Computed values

With rev-vdW-DF2, we obtain for the reaction MoF6* → MoF5* + F* on Si-terminated tetragonal MoSi2(112) precovered with 4.8 I per nm² (1.24 nm² cell) (remark: the surface itself rearranges; the layer rearranges into a higher form than its reference, and a lower one may exist) a Mo-F bond length in the transition state (breaking bond) of 3.33 angstrom, a transition-state imaginary-mode wavenumber with immobile slab atoms, sign dropped of 30 cm^-1, a net charge on the adsorbate at the saddle point (Bader partitioning) of -1.64 e and a ZPE difference between transition state and initial state of -0.01 eV.